La2MnAlO6 in P4/mmm by PBE => volume per atom 11 Å3/atom
Ba<sub>3</sub>HfO<sub>9</sub>Ti<sub>2</sub> in Cmmm, no. 65 by MACE-MPA-0+D3(BJ) (machine-learned potential) (remark: without LO-TO splitting) => top zone-centre optical mode 762 cm⁻¹
CMnMoN in P-6m2, no. 187, +3.38% shear strain between [0001] and [1-100] by PBE => theoretical band gap E<sub>g</sub> 0.0 eV
InAlNSb in R3m by PBE => a 3.944 Å, c-axis lattice parameter 19.84 Å, ρ 5.173 g/cm³, mean nearest-neighbor separation 2.175 Å, minimum distance from Al to its nearest neighbors 1.868 Å, longest Al–neighbour distance in the first coordination sphere 1.868 Å
GaV3Ta3Ge in R3, at a pressure of 10 GPa by PBE => theoretical band gap E<sub>g</sub> 0.0 eV
NbW3Se8 in Imm2, -1.5% uniaxial strain along [001] by PBE+D3(BJ) => energy difference ΔE with respect to the unstrained lattice 2.662 meV/atom, σ (uniaxial, tension positive) -2.821 GPa
BrIKRb in P4/mmm, no. 123, +1.2% biaxial strain in the (001) plane by revPBE+D3 => volume per atom 49 Å3/atom
PbZnS2 in Cm by rev-vdW-DF2 => ρ 5.664 g/cm³, mean nearest-neighbor separation 2.432 Å, a 12.99 Å, b-axis lattice constant 3.785 Å, c-axis lattice parameter 4.019 Å, conventional-cell β 92.53 °
Nb<sub>5</sub>Si<sub>6</sub>Ta<sub>5</sub> in I-4, no. 82, +2.4% biaxial strain in the (001) plane, other dimensions held by MACE-MPA-0 (machine-learned potential) => energy difference ΔE with respect to the unstrained lattice 31.13 meV/atom, half-trace of the in-plane stress tensor (compression negative) 11.94 GPa
GeSi<sub>3</sub> in Pm, no. 6, -4.5% biaxial strain in the (001) plane by MACE-MPA-0 (machine-learned potential) => volume per atom 20 Å3/atom
Ba<sub>4</sub>HfO<sub>6</sub> in R-3c, no. 167, -0.5% biaxial strain in the (0001) plane by PBE => a 10.40 Å, c-axis lattice parameter 12.96 Å, ρ 6.762 g/cm³, mean nearest-neighbor separation 2.361 Å, minimum distance from O to its nearest neighbors 2.130 Å, longest O–neighbour distance in the first coordination sphere 2.130 Å
TaTi in Pmm2, no. 25 by PBE (remark: doubtful: it includes the strain energy of another functional's geometry) => E<sub>f</sub> 0.1 eV per atom
rutile O<sub>2</sub>Ti by PBE => a 4.647 Å, c-axis lattice parameter 2.968 Å, ρ 4.139 g/cm³, mean nearest-neighbor separation 1.961 Å; vs observed: a = 4.59 Å (tP6), density = 4.25 g/cm³ (rutile, synthetic)
ABW-type AlCsO<sub>4</sub>Si by HSE06 => theoretical min. direct gap 6.448 eV
NNb<sub>2</sub>OP in P2/m, no. 10 by PET-OMAD-S (machine-learned potential) => bulk modulus B 149 GPa
Mn<sub>2</sub>SSe in R-3m, no. 166 by r2SCAN => maximum local spin moment 4.257 μ_B